r2SCAN gives Zr3CuC (Cmcm) a bulk modulus of 138 GPa.